Computed values

Q: What does PBEsol on r2SCAN+rVV10 geometries give for a vacuum-separated ZrO2 (011) slab containing 8 cation layers and constructed from the monoclinic structure (space group P21/c) (with 4 H2O taken up on each face per 38 Å² cell) (remark: not checked against measurements; some molecules are loosely bound and turn easily; sensitive to the arrangement of H)?
A: The unsigned vacuum potential jump ΔV_vac between opposite faces is 0.01 eV.

Task: estimate the r2SCAN+rVV10 result for an unsupported 8-cation-layer HfO2 (100) slab cleaved from the tetragonal P42/nmc phase (indexed on a 3.6 × 3.6 × 5.2 Å cell, with 2 H2O taken up on each face per 37 Å² cell) (remark: not checked against measurements; sensitive to the arrangement of H).
Answer: unsigned vacuum potential jump ΔV_vac between opposite faces 0.01 eV

Task: estimate the LDA on r2SCAN+rVV10 geometries result for a vacuum-separated Hf0.5Zr0.5O2 (-101) slab containing 8 cation layers and constructed from the monoclinic structure (space group P21/c) (Hf and Zr in alternate planes, with 1 NH3 taken up on each face per 35 Å² cell) (remark: not checked against measurements; sensitive to the arrangement of H).
Answer: unsigned vacuum potential jump ΔV_vac between opposite faces 0.00 eV